First-principles data

We ran r2SCAN on an O atom (bonded to 1 In, 1 Ga and 1 Zn; 2.64 Å from the defect) at an O vacancy (charge 0; the missing O was bonded to 2 In and 1 Ga; nearest metals Ga at 1.9 Å, In at 1.9 Å, In at 2.4 Å, Zn at 3.3 Å and Zn at 3.4 Å) in a-InGaZnO4 (low density, 4.75 g/cc) (remark: such values missed their lab check; a learned potential made the glass; the structure isn't a minimum in HSE06) and found that its C_Q (e²qQ/h) of ¹⁷O is 4.95 MHz and its EFG tensor asymmetry is 0.33.